First-principles data

## amorphous-phase InGaZnO4, Ga atom (bonded to 5 O at 1.81 to 2.05 Å), undefected host, quenched structure no. 3
LAK on r2SCAN geometries results
remark: such values missed their lab check; a learned potential made the glass
quadrupole coupling C_Q of ⁷¹Ga: 17.9 MHz